formula & space group & functional & remark & bulk/shear modulus ratio & speed of longitudinal sound waves [km/s] & shear wave velocity [km/s] & average elastic wave velocity v$_m$ [km/s] & Debye temperature T$_D$ [K] & glass limit of κ$_{lat}$ [W m-1 K-1] \\
\hline
Y8SiSe3S4 & R-3m & r²SCAN & metallic, and in good metals electrons carry most of the heat & 1.67 & 5.55 & 3.20 & 3.55 & 374 & 0.83 \\